First-principles data

Crystal	System	Theory	Remark	Initial-state O 1s binding-energy shift (relative to its element's mean in the defect-free film) [eV]	Initial-state O 1s binding-energy shift (relative to the same atom without the defect) [eV]
InGaZnO4 in a low-density amorphous state at 4.75 g/cm³	O atom (bonded to 2 In, 1 Ga and 1 Zn; 3.03 Å from the defect) at an O vacancy (charge +2; the missing O was bonded to 2 In and 1 Zn; nearest metals In at 2.5 Å, Zn at 2.6 Å, In at 2.7 Å, Ga at 3.3 Å and Ga at 3.6 Å)	r²SCAN	not checked against measurements; a learned potential made the glass; the structure isn't a minimum in HSE06; includes a lasting rearrangement of the glass; without the cell's charged background, about 0.2 eV higher per unit of positive charge; with the core hole its sign may differ	0.32	0.04